compound; space group; case; method; remark; minimum optical phonon frequency ω_min at the Γ point (imaginary modes negative) [cm-1]
FePd₆Sb; P4/mmm; -; PET-OMat-S (machine-learned potential); -; 78.37
Np; P4/nmm; +1.2% biaxial strain in the (001) plane; SevenNet-l3i5 (machine-learned potential); -; 38.93
Ni₃AgSn₃; Cm; -; PET-OMat-S (machine-learned potential); -; 69.55
Sc₂CrCo₃; R3̄m; -; SevenNet-l3i5 (machine-learned potential); -; -51.93
Ni₈Al₂P; Immm; -; PET-OMat-S (machine-learned potential); -; 77.56
ordered ZnSe₀.₂Te₀.₈; I4̄m2; -; SevenNet-l3i5 (machine-learned potential); -; 42.00
SnGeSc₄Te₈; R3m; -; PET-MAD-S 1.6 (machine-learned potential); -; 44.86
MgBi₂O₆; C2/m; -; CHGNet 0.3.0+D3(BJ) (machine-learned potential); -; 57.02
BaHSeBr; P6₃mc; -; HSE; -; 33.31
TaAu₂; P6/mmm; -; GGA-PBEsol; -; 40.92
C10H2Cl2O2S2; P21/c; at 8 GPa; rVV10; -; 14.17
PbMgAsO₄F; C2/c; -; SevenNet-0 (machine-learned potential); -; 31.82
Sm₂ZnSi; P4/mmm; -; SevenNet-0 (machine-learned potential); -; 53.38
TiPdSi; P6₃mc; -; MACE-MPA-0 (machine-learned potential); doubtful: it relaxed to a cell whose proportions differ from the given one's by over 8%; 117.1
Ni₇SnAl₄; P3̄m1; -; GGA-PBEsol; -; 75.19
CoPtSi₂; Pmc2₁; -; HISS; -; 98.76